DFT results

BC8 C was studied in rev-vdW-DF2, where its polycrystalline longitudinal sound velocity equals 17.34 km s⁻¹, its transverse acoustic velocity vT in polycrystalline form equals 12.01 km s⁻¹ and its θD^el equals 2184 K. As measured, C (cubic, Fd-3m) has a transverse speed of sound of 12.31 km/s (298 K, quasi-isotropic). As measured, C (diamond, Fd-3m) has a longitudinal speed of sound of 18500 m/s and a Debye temperature of 1860 K (approximate value). A sheet of Cu2Sb2Se5 was studied in GGA-PBE, where its electronic DOS in a window of about ±0.2 eV centered on the Fermi energy equals 0.637 states/eV per atom.